With a mean-field microkinetic model on r2SCAN+rVV10//rev-vdW-DF2 (worse than guessing on published processes), we obtain for Ru-on-Ru(0001) thermal ALD (Ru(CH2CHCH2)2(cod) → HCHO) (doses: 10 Pa for 2 s then 100 Pa for 10 s, with 5 s purges, cod: 1,5-cyclooctadiene) (remark: this model missed its lab check; the model has no sink for the precursor's carbon, so any that stays limits growth; no growth of Ru, with solid C favoured; that may be false, as this functional puts deposition too far uphill) a net Ru GPC at 100 °C of 0.00 atoms/nm², a net Ru GPC at 200 °C of 0.00 atoms/nm², a net Ru GPC at 300 °C of 0.00 atoms/nm² and a net Ru GPC at 400 °C of 0.00 atoms/nm².